First-principles data

non-crystalline InGaZnO4, Ga atom (bonded to 4 O; 3.85 Å from the defect) at interstitial H (charge -1; as a hydroxyl; nearest metals In at 2.6 Å, Zn at 2.6 Å, Ga at 2.7 Å, Ga at 2.8 Å and In at 3.0 Å) by HSE06 on r2SCAN geometries (remark: such values missed their lab check; a learned potential made the glass; metals trap two of the electrons, and in HSE06 such forms are almost never as stable as charge +1; includes a lasting rearrangement of the glass) => ⁷¹Ga quadrupolar coupling constant C_Q 18.2 MHz